First-principles data

With ωB97M-V/SMD//B3LYP-D4 with no outer waters, we obtain for aqueous [Hf(C3H2O4)(OH)3(H2O)]⁻ (distorted octahedral, singlet, ligand bound by 2 carboxyl O; ligand, in any protonation state: malonate) a smallest Wiberg index between hafnium and a coordinated carboxyl oxygen of 0.46, a maximum Hf–O(carboxyl) Wiberg bond index (WBI) of 0.47, a lowest Hf–OH Wiberg bond index of 0.80, a highest Wiberg bond index (WBI) between Hf and a hydroxide ligand of 0.84 and a WBI for the Hf–O_water bond of 0.27. With ωB97M-V/SMD//B3LYP-D4 with no outer waters, we obtain for the aqueous [Hf(C2O4)(H2O)6]²⁺ ion (square antiprismatic, singlet, ligand bound by 2 carboxyl O; ligand, in any protonation state: oxalate) a smallest Wiberg index between hafnium and a coordinated carboxyl oxygen of 0.54, a maximum Hf–O(carboxyl) Wiberg bond index (WBI) of 0.56, a lowest Hf–O(H2O) WBI of 0.36 and a greatest Hf–O_w Wiberg index among the water ligands of 0.42. Calculations on the aqueous [Hf(C6H6O7)(H2O)5]²⁺ ion (dodecahedral, singlet, ligand bound by 1 alcohol OH and 2 carboxyl O, protonated at carboxyl O and coordinated alcohol O; ligand, in any protonation state: citrate) with ωB97M-V/SMD//B3LYP-D4 with no outer waters yield a smallest Wiberg index between hafnium and a coordinated carboxyl oxygen of 0.54, a maximum Hf–O(carboxyl) Wiberg bond index (WBI) of 0.59, a Wiberg bond order from Hf to the ligand's alcohol OH of 0.36, a lowest Hf–O(H2O) WBI of 0.35 and a greatest Hf–O_w Wiberg index among the water ligands of 0.43.